Calculated properties

[PBEsol] cubic C1 Hf2 Ru6 (Fm3̄m), neutral ruthenium on the hafnium site (Ru_{Hf}), simulation box of 36 atoms: electronic density of states near the Fermi level (within about 0.4 eV) = 0.878 states/eV per atom
[vdW-DF2] monoclinic Cd1 Ga2 Ge1 O6 (C2/c), (001)-oriented surface, film thickness 5.2 Å (remark: doubtful: it includes the strain energy of another functional's geometry): surface energy γ = 0.71 J/m^2
[LDA] SnHg3S4 (I-42m): average volume per atom = 26.6 Å^3/atom
[SevenNet-0 (machine-learned potential)] tetragonal Sn2 Ta1 (I4/mcm), aluminum at the tin position (Al_{Sn}), 1 out of 16: energy of substitution = 0.07 eV
[r²SCAN+SOC] cubic La4 Po1 Te3 (Pm3̄m): electronic density of states near the Fermi level (within about 0.4 eV) = 0.702 states/eV per atom
[BEEF-vdW] tetragonal Ag8 Pt1 (I4/mmm), lithium at the silver position (Li_{Ag}) (next to 10 Ag and 2 Pt), 1 out of 24 (remark: doubtful: it includes the strain energy of another functional's geometry): energy of substitution = -0.72 eV
[LDA] tetragonal S3 Sc4 Si1 (I4/mmm), phosphorus at the sulfur position (P_{S}) (site 1 of 2), 1 out of 12: electronic density of states near the Fermi level (within about 0.4 eV) = 0.356 states/eV per atom
[HSE06] hexagonal Mg3 Pd2 Ru1 Sn3 (P6̄2m), (101̄0)-oriented surface, film thickness 19.7 Å (remark: doubtful): electronic density of states near the Fermi level (within about 0.2 eV) = 0.376 states/eV per atom
[PET-OMat-S+D3(BJ) (machine-learned potential)] orthorhombic F4 Ni1 Sr1 (Cmc2₁), (010)-oriented surface, film thickness 21.5 Å (remark: not the ground state): surface energy γ = 0.55 J/m^2
[r²SCAN] K4RhO5 (I4), neutral O vacancy (site 1 of 2), 30-atom cell: mean radial displacement of the defect's first coordination shell (positive outward) = 0.189 Å, maximum host-atom displacement = 0.189 Å
[BEEF-vdW] Hf3Zr3CN5 (Pmm2), neutral Hf-on-Zr antisite (site 3 of 3), 24-atom cell: electronic density of states near the Fermi level (within about 0.4 eV) = 0.278 states/eV per atom
[r²SCAN+D3(BJ)] monoclinic ordered Hf₀.₅Zr₀.₅S₁.₂₅Te₀.₇₅ (Pm): electronic density of states near the Fermi level (within about 0.4 eV) = 0.151 states/eV per atom
[LDA] GaN, (110) film, about 8 Å thick, with Sc for the outermost Ga: ionisation energy = 3.14 eV
[PBEsol+SOC] Li2SnS3 (C2/c), neutral Sn vacancy (site 2 of 2), 24-atom cell (remark: doubtful: the moment doesn't fit the electron count, so bands are partly filled on this k-mesh): total magnetic moment per cell = 1.498 μB, maximum spin magnetic moment on a single atom = 0.149 μB, largest magnitude of the atomic orbital moment μL = 0.002 μB
[PET-OMAD-S (machine-learned potential)] MgSb2 (Cmce): formation enthalpy = -0.15 eV per atom
[MACE-MPA-0 (machine-learned potential)] orthorhombic ordered Ga₀.₅Al₀.₅P₀.₇₅As₀.₂₅ (Cmm2), neutral aluminum on the arsenic site (Al_{As}), 32-atom supercell, elemental reference states: formation energy = 2.26 eV
[HSE06] Al1 Ir1 Mo1, (001)-cut slab, thickness ≈ 11 Å, indexed as {10-10} in the underlying hexagonal cell: theoretical band gap = 0.00 eV
[r²SCAN-L] tetragonal Bi2 Pd9 Zn1 (P4/mmm): electronic density of states near the Fermi level (within about 0.4 eV) = 0.497 states/eV per atom
[SevenNet-0+D3(BJ) (machine-learned potential)] monoclinic Pt1 S10 Sn4 (C2/m) (remark: without LO-TO splitting): highest-frequency Γ mode without LO–TO splitting = 324 1/cm
[PBEsol] tetragonal Pt2 Sn1 Y2 (P4/mbm): electronic density of states near the Fermi level (within about 0.4 eV) = 0.506 states/eV per atom
[PBEsol] rhombohedral Ni1 Ru1 Si2 Ta2 (R3m), (112̄0)-oriented surface, film thickness 8.1 Å: electron work function = 4.42 eV
[PBEsol] monoclinic Bi3 Sb1 Te6 (P2₁/m): electron effective mass = 0.13 m0
[PBEsol] NbAsSe5, Ti substituting for Nb in a sheet, 1 in 4: electronic density of states near the Fermi level (within about 0.4 eV) = 0.339 states/eV per atom
[r²SCAN+rVV10] Sr3PbTe4 (Pmmm), neutral Pb vacancy, 32-atom cell: theoretical largest Eg near the Fermi energy = 1.720 eV, theoretical ε(lowest unoccupied) − ε(highest occupied) = 0.000 eV
[LDA] tetragonal K1 Se2 Tl1 (I4/mcm), (101)-oriented surface, film thickness 13.2 Å: ionisation energy = 5.13 eV
[PET-OMat-S+D3(BJ) (machine-learned potential)] monoclinic ordered LiBr₀.₅I₀.₅ (Cm), (010)-oriented surface, film thickness 8.6 Å: surface energy γ = 0.27 J/m^2
[HSE06] MoNi8 (I4/mmm), (100) surface, 3.7 Å film (remark: doubtful: it includes the strain energy of another functional's geometry): surface energy γ = 1.36 J/m^2
[optPBE-vdW] tetragonal Nb1 Sn2 (I4/mcm), (101)-oriented surface, film thickness 8.6 Å: electron work function = 4.45 eV
[PBEsol] orthorhombic Al1 Au3 (Fmmm) (remark: doubtful: it relaxed to a cell whose proportions differ from the given one's by over 8%): electronic density of states near the Fermi level (within about 0.4 eV) = 0.277 states/eV per atom
[HSE06] cubic Ir1 Sn2 (Fm3̄m), indium at the iridium position (In_{Ir}), 1 out of 8: electronic density of states near the Fermi level (within about 0.4 eV) = 0.279 states/eV per atom
[PBEsol] hexagonal Ge1 In1 N2 Zr4 (P6̄m2), neutral germanium on the indium site (Ge_{In}), simulation box of 32 atoms: electronic density of states near the Fermi level (within about 0.4 eV) = 0.438 states/eV per atom
[HSE06+D3(BJ)] Bi3SbSeTe5 (Cm), neutral Bi vacancy (site 2 of 3), 30-atom cell (remark: doubtful: the moment doesn't fit the electron count, so bands are partly filled on this k-mesh): theoretical largest Eg near the Fermi energy = 0.477 eV, theoretical ε(lowest unoccupied) − ε(highest occupied) = 0.000 eV, total magnetic moment per cell = 2.5 μB, maximum spin magnetic moment on a single atom = 0.284 μB